Computed values

With ωB97X-D3(BJ), we obtain for the gas-phase ligand exchange Ta((CH3)3CN)(N(CH3)2)3 + SiH2Cl2 → Ta((CH3)3CN)(N(CH3)2)2Cl + SiH2ClN(CH3)2 a Ta–N bond distance (reacting bond, first reactant) of 2.00 Å, a MBO(Ta–N) for the reacting bond in the first reactant of 1.06, a q_Hirshfeld(Ta) in the first reactant of 0.67 e, a d(Si–Cl) of the reacting bond in the second reactant of 2.04 Å, a MBO(Si–Cl) for the reacting bond in the second reactant of 1.18 and a q_Hirshfeld(Si) in reactant 2 of 0.35 e.